DFT results

Compound; Symmetry; Case; Functional; Remark; Result
La2GaAl2Ge; P-6m2, hexagonal; -; PET-OMAD-S (machine-learned potential); -; cell volume per atom 23.2 Å^3/atom
MgMnC2O6; R-3; Cu substituting for Mn, 1 in 4; GGA-PBEsol; doubtful: the moment doesn't fit the electron count, so bands are partly filled on this k-mesh; "total magnetic moment per cell 15.17 Bohr magnetons; max. atomic spin moment ms 4.211 Bohr magnetons"
wolframite-type GaTaO4; P2/c; Na substituting for Ta, 1 in 8; AM05; -; "total magnetic moment per cell 4.002 Bohr magnetons; max. atomic spin moment ms 0.591 Bohr magnetons"
ZrTiN; Pmmn; P substituting for N, 1 in 8; AM05; -; near-Fermi-level density of states (DOS, window half-width ≈ 0.4 eV) 0.691 states/eV per atom
Na2TiF6; P-31m, trigonal; -; WC; -; calculated Eg 5.07 eV
HgP2; P43212; Pb substituting for P (next to 2 P), 1 in 32; GGA-PBEsol; -; substitutional energy 1.40 eV
(110)-oriented Bi3InSe6 surface; Cmc21, orthorhombic; 8.9 Å slab; r²SCAN; -; γ_surf 0.10 J/m²
(110)-oriented Pt3PdNi4 surface; P4mm, tetragonal; 9.5 Å slab; optB88-vdW; -; WF 5.18 eV
(101)-oriented Hg2SiS4 surface; I-42m, tetragonal; 15.1 Å slab; r²SCAN; -; γ_surf 0.15 J/m²
(010)-oriented Si surface; C2/m, monoclinic; 7.7 Å layer with hydrogen surface passivation; LDA; doubtful: it includes the strain energy of another functional's geometry; excess energy per unit surface area vs. the bulk and free H2 molecules 0.058 J/m²
Zr4NiGe; I422; (100) surface, 13.0 Å film; HSEsol; -; WF 2.98 eV
HfTi2MoN4; P-3m1, trigonal; neutral Hf_Ti, simulation box of 32 atoms; GGA-PBEsol; -; near-Fermi-level density of states (DOS, window half-width ≈ 0.4 eV) 0.476 states/eV per atom
Zr2PbO2; I4/mmm; neutral Zr-on-Pb antisite, 25-atom cell; v2-sregTM; doubtful: the average over energy may be far from the value at the Fermi level itself, and can even change the other way; near-Fermi-level density of states (DOS, window half-width ≈ 0.4 eV) 0.500 states/eV per atom
stannite Cu2ZnGeS4; I-42m; Co substituting for Ge, 1 in 4; r²SCAN; -; "unit-cell parameter a 5.269 Å; unit cell dimension c 10.60 Å; ⟨dNN⟩ (dopant site, 4-fold coordination) 2.221 Å; relative variation of the volume per atom -0.676 %"
Pt2CuAl; P4/mmm, tetragonal; Ni_Cu, 1-in-8 replacement; r²SCAN; -; substitutional energy 0.18 eV
LiDySe2; R-3m, rhombohedral; -; EV93; -; net magnetization 1.25 μB per atom